First-principles data

AgO8Ta3 (Pmmn); SevenNet-l3i5 (machine-learned potential); frequency of the lowest Γ-point optical mode (negative values denote imaginary frequencies): 40.77 cm⁻¹
ordered In0.5Ga0.5As (Cm), Cm order with 61% unlike pairs; DFT (PBE); enthalpy of formation: -0.3 eV per atom
HgBr2, sheet; DFT-LDA; me*: 0.52 m0
BaO6PbTi2 (Pmm2); DFT (PBE); frequency of the lowest Γ-point optical mode (negative values denote imaginary frequencies): 68.52 cm⁻¹; average ε∞: 5.739; orientationally averaged refractive index in the long-wavelength limit: 2.396
ordered In0.25Ga0.75N (Cm), -1% biaxial strain in the (100) plane; DFT (PBE); me*: 0.11 m0
MnPdSi (P-62m), on the lattice of NbMnSi; DFT (PBE); magnetization M: 0.9 μ_B/atom
Se4SnTi (P3m1), +2% biaxial strain in the (0001) plane, other dimensions held; DFT-LDA; ΔE vs. the undeformed cell: 7.522 meV per atom; average in-plane stress (σxx + σyy)/2 (tensile > 0): 2.590 GPa
CdFeNiZn (Pmm2); revPBE (remark: doubtful: it includes the strain energy of another functional's geometry); enthalpy of formation: 0.1 eV per atom
GeLi2S4Sr (I-42m), -1.6% biaxial strain in the (001) plane; GLLB-SC; me*: 0.45 m0
AlGaSb3Tl (Imm2); PW91; volume per atom: 33 Å³ per atom
CuInO (Cmme); PW91; volume per atom: 18 Å³ per atom
CN2Ta3 (Imm2), +3% biaxial strain in the (001) plane, other dimensions held; DFT (PBEsol); mean nearest-neighbor separation: 2.112 Å; smallest first-neighbour distance of carbon: 2.100 Å; distance from C to its farthest first-shell neighbor: 2.213 Å